Formula, Space group, System, Method, Remark, Result, measured
B2 CoFe, Pm-3m, +2.4% uniaxial strain along [001], DFT (PBE), -, density of electronic states g(E) within roughly 0.2 eV on either side of the Fermi level 0.681 states/eV per atom; average Fermi velocity 3.980 10⁵ m/s; spin polarization P close to the Fermi level -53.89 %; maximum local spin moment 2.805 μB; strain-induced change in total energy 3.543 meV/atom; σ_uniaxial (tensile > 0) 3.897 GPa, "unstrained CoFe (Pm-3m): ordered moment 2.8 μB (for Fe, ordered alloy, approximate, neutron diffraction and magnetization)"
Al2Cu5Ni, "R-3m, No. 166", -, DFT (PBE), -, density of electronic states g(E) within roughly 0.2 eV on either side of the Fermi level 0.319 states/eV per atom, -
GaN2Y, "P4/mmm, No. 123", at 3 GPa, DFT-LDA, doubtful, density of electronic states g(E) within roughly 0.2 eV on either side of the Fermi level 0.139 states/eV per atom, -
O4TaTi, "Cmmm, No. 65", -, r2SCAN meta-GGA, -, density of electronic states g(E) within roughly 0.2 eV on either side of the Fermi level 0.417 states/eV per atom; spin polarization P close to the Fermi level 73.10 %; maximum local spin moment 0.578 μB, -
MoTe2, -, "sheet, +1.5% uniaxial strain along a shortest lattice vector", DFT-LDA, doubtful, density of electronic states g(E) within roughly 0.2 eV on either side of the Fermi level 0.212 states/eV per atom, -
MoReSe4, "P-6m2, No. 187", -, DFT (PBE), doubtful: the smearing may have much effect on the result, density of electronic states g(E) within roughly 0.2 eV on either side of the Fermi level 0.696 states/eV per atom; maximum local spin moment 0.045 μB, -
PtSn4, Ccce, -, LAK, doubtful, density of electronic states g(E) within roughly 0.2 eV on either side of the Fermi level 0.271 states/eV per atom, -
AgCu3Nb2, "P3m1, No. 156", -, WC, -, density of electronic states g(E) within roughly 0.2 eV on either side of the Fermi level 0.647 states/eV per atom, -
CuPd3Sn4, "P-3m1, No. 164", -, DFT (PBEsol), -, density of electronic states g(E) within roughly 0.2 eV on either side of the Fermi level 0.392 states/eV per atom, -
ordered Mg0.5Cd0.5, "P3m1, No. 156", +4.5% biaxial strain in the (0001) plane, PBE+SOC, "doubtful: the k-mesh, or the interpolation on it, may be too coarse", density of electronic states g(E) within roughly 0.2 eV on either side of the Fermi level 0.400 states/eV per atom, -
CoFe2Ni, "Cm, No. 8", -, DFT-LDA, -, density of electronic states g(E) within roughly 0.2 eV on either side of the Fermi level 0.997 states/eV per atom; average Fermi velocity 2.433 10⁵ m/s; spin polarization P close to the Fermi level -56.37 %; maximum local spin moment 2.536 μB, -
AsBiGa2, "P-4m2, No. 115", at 0.5 GPa, LDA (VWN), -, density of electronic states g(E) within roughly 0.2 eV on either side of the Fermi level 0.423 states/eV per atom; average Fermi velocity 9.587 10⁵ m/s, -
Ag2Cu4Ni, "I4mm, No. 107", at 16 GPa, vdW-DF-cx, -, density of electronic states g(E) within roughly 0.2 eV on either side of the Fermi level 0.318 states/eV per atom, -
TiCuAl2, P4/mmm, -, r2SCAN meta-GGA, -, density of electronic states g(E) within roughly 0.2 eV on either side of the Fermi level 0.424 states/eV per atom; average Fermi velocity 4.910 10⁵ m/s, -
O3PbPd2, "Cmmm, No. 65", at 12 GPa, DFT (PBEsol), -, density of electronic states g(E) within roughly 0.2 eV on either side of the Fermi level 0.673 states/eV per atom, -
fluorite-type cobalt disilicide, -, at 6 GPa, rSCAN, -, density of electronic states g(E) within roughly 0.2 eV on either side of the Fermi level 0.314 states/eV per atom; average Fermi velocity 7.969 10⁵ m/s, -